Simulation summary

crystal & symmetry & case & method & remark & result \\
\hline
sillimanite (Al₂O₅Si) & Pnma & Ni_Al center (6-fold site), 1 out of 8 & r²SCAN & doubtful & net spin magnetization integrated over the cell 3 μB \\
rhombohedral GaIn₂P₃ & R3 & neutral V_Ga center (site 1 of 2), 24-atom supercell & r²SCAN & doubtful: the moment doesn't fit the electron count, so bands are partly filled on this k-mesh & net spin magnetization integrated over the cell 1.52 μB; largest single-site spin moment (m_max) 0.252 μB \\
fergusonite YNbO4 & C2/c & Pb substituting for Nb, 1 in 4 & PBEsol & - & net spin magnetization integrated over the cell 0.999 μB; largest single-site spin moment (m_max) 0.139 μB \\
orthorhombic ordered Hf₀.₂₅Zr₀.₇₅O₂ & C222 & Sc_Zr center (site 1 of 2), 1 out of 12 & r²SCAN & - & net spin magnetization integrated over the cell 0.999 μB; largest single-site spin moment (m_max) 0.105 μB \\
Sr2ZrO4 & Pbam & P substituting for O (5-fold site), 1 in 16 & r²SCAN & - & net spin magnetization integrated over the cell 1 μB; largest single-site spin moment (m_max) 0.552 μB \\
BiTaO4 & P-1 & Rh substituting for Ta (site 1 of 2), 1 in 4 & r2SCAN-L & - & net spin magnetization integrated over the cell 2 μB; largest single-site spin moment (m_max) 0.850 μB \\
HgZn3S2Se2 & P3m1 & neutral Hg vacancy (next to 4 Se), 48-atom cell & r²SCAN & doubtful & net spin magnetization integrated over the cell 0.235 μB; largest single-site spin moment (m_max) 0.049 μB \\
tetragonal germania & - & B_Ge center, x_B = 25% & r2SCAN+SOC & - & net spin magnetization integrated over the cell 0.997 μB; largest single-site spin moment (m_max) 0.304 μB; maximum absolute local orbital moment 0.002 μB \\
orthorhombic perovskite scandium aluminate & - & Co_Sc center, 1 out of 8 & PBEsol & - & net spin magnetization integrated over the cell 4 μB; largest single-site spin moment (m_max) 2.795 μB \\
melilite-type strontium zinc silicate & - & Sb_Zn center, 1 out of 4 & r²SCAN & - & net spin magnetization integrated over the cell 1 μB; largest single-site spin moment (m_max) 0.190 μB \\
ScZnCrO4 & Imma & neutral Zn vacancy, 28-atom cell & PBEsol & - & net spin magnetization integrated over the cell 0.003 μB; largest single-site spin moment (m_max) 2.022 μB \\
orthorhombic AlF₇MgNa₂ & Imma & neutral V_F center (next to 1 Al), 44-atom supercell & SOGGA11 & - & net spin magnetization integrated over the cell 0.967 μB; largest single-site spin moment (m_max) 0.078 μB \\